First-principles data

Q: What does r2SCAN give for a dilute Mo solute in tetragonal Ta5Si3?
A: The E_sol(Mo) is -0.77 eV, the solution enthalpy ΔH_sol of Mo at the solid solubility limit is -0.20 eV and the V(cell with one Mo solute) − V(pristine cell) is -2.8 Å³.

Task: estimate the r2SCAN result for a dilute Mo solute in Hf4C3N (R-3m, rhombohedral).
Answer: E_sol(Mo) 0.26 eV, solution enthalpy ΔH_sol of Mo at the solid solubility limit 0.58 eV and V(cell with one Mo solute) − V(pristine cell) -4.7 Å³

Task: estimate the r2SCAN result for a dilute Mo solute in hafnium titanium nitride (Hf3TiN) (C2/m, monoclinic).
Answer: E_sol(Mo) 0.43 eV, solution enthalpy ΔH_sol of Mo at the solid solubility limit 0.66 eV and V(cell with one Mo solute) − V(pristine cell) -6.9 Å³

Q: What does r2SCAN give for a dilute Mo solute in CoIr2 (Immm)?
A: The E_sol(Mo) is -0.84 eV, the solution enthalpy ΔH_sol of Mo at the solid solubility limit is 0.61 eV and the V(cell with one Mo solute) − V(pristine cell) is 0.8 Å³.

Q: What does r2SCAN give for a dilute Mo solute in NbB3 (C2/c)?
A: The E_sol(Mo) is -1.12 eV, the solution enthalpy ΔH_sol of Mo at the solid solubility limit is 0.22 eV and the V(cell with one Mo solute) − V(pristine cell) is -1.7 Å³.

Q: What does PBEsol give for a dilute Mo solute in AlB2-type ZrB2 (P6/mmm)?
A: The E_sol(Mo) is -0.88 eV, the solution enthalpy ΔH_sol of Mo at the solid solubility limit is 0.59 eV and the V(cell with one Mo solute) − V(pristine cell) is -5.2 Å³.

Q: What does r2SCAN give for a dilute Mo solute in Co-Ru compound CoRu (Pmma, orthorhombic)?
A: The E_sol(Mo) is -0.31 eV, the solution enthalpy ΔH_sol of Mo at the solid solubility limit is -0.03 eV and the V(cell with one Mo solute) − V(pristine cell) is 1.5 Å³.

Task: estimate the r2SCAN result for a dilute Mo solute in Hf6C5N (C2/m, monoclinic).
Answer: E_sol(Mo) 0.48 eV, solution enthalpy ΔH_sol of Mo at the solid solubility limit 0.81 eV and V(cell with one Mo solute) − V(pristine cell) -4.5 Å³